First-principles data

Compound	Space group	Case	Functional	dNN(Mg), bulk, q = -1 [Å]	Lowdin charge of Mg, bulk defect in charge state -1 [e]
indium phosphide (InP)	F-43m	Mg_In substitutional defect at a 90° Shockley partial with In core, Burgers vector 1/6⟨112⟩, line along ⟨110⟩, glide plane (111), core structure: glide set, with the double-period reconstruction, one defect per 16.7 Å of line	r²SCAN	2.53	1.43